DFT results

monoclinic InGa₂Al₃PN₅ in Cm
functional: GGA-PBE
ΔE_mix vs. P1 InGa₂Al₃P₆ and P1 InGa₂Al₃N₆: 192.3 meV/atom